Simulation summary

Task: estimate the r2SCAN result for a defect pair of a substitutional Ge dopant and interstitial F in diamond cubic silicon (net charge -1 e) (remark: such values missed their lab check; one k-point can split like atoms by about 0.3 eV; the frozen core may make Si's shifts 10 to 20% too large).
Answer: initial-state Si 2p BE shift vs. pristine bulk (one atom, 0.3 Å from defect center) -0.05 eV, initial-state E<sub>B</sub>(defective) − E<sub>B</sub>(pristine) for Si 2p, averaged over 3 atoms 2.4 Å from the defect center -0.54 eV, initial-state E<sub>B</sub>(defective) − E<sub>B</sub>(pristine) for Si 2p, averaged over 3 atoms 3.8 Å from the defect center -0.25 eV, initial-state E<sub>B</sub>(defective) − E<sub>B</sub>(pristine) for Si 2p, averaged over 3 atoms 3.9 Å from the defect center -0.33 eV, initial-state Si 2p core-level binding energy shift relative to the pristine crystal, averaged over 3 atoms at 4.5 Å from the defect center (lower value of 2 inequivalent site types at that distance) -0.33 eV and Si 2p BE(defective) − BE(pristine), initial state only, single atom, higher-valued of 2 kinds of site at 4.5 Å from the defect centre -0.25 eV